We ran r²SCAN+rVV10 on the reaction AsH2C(CH3)3(g) → AsHC(CH3)3* + H* (dissociative adsorption) at facing atoms of two dimer rows (bare Si and bare Si) on clean Si(001)-(2×1) surface (lateral cell size 2.36 nm²) (remark: its k-points omit Γ, so the gap may be too wide) and found that its E_HOMO (slab, vs. vacuum, before reaction) is -5.35 eV and its lowest unoccupied eigenvalue of the slab prior to the step (E_vac = 0) is -4.77 eV. We ran r²SCAN+rVV10 on the etch step (*O)3SiF + H2O(g) → (*O)2SiF(OH) + *OH (H2O breaking the Si-O back bond) on fluorine-covered α-cristobalite SiO2(101) at 4.9 F atoms/nm² (1.63 nm² slab model) and found that its HOMO level of the slab before the etch step (E_vac = 0) is -9.39 eV, its vacuum-referenced lowest unoccupied eigenvalue of the slab prior to the step is -2.33 eV and its Δμ_z per cell (TS − initial surface, z pointing out of the surface) is 0.52 e Å.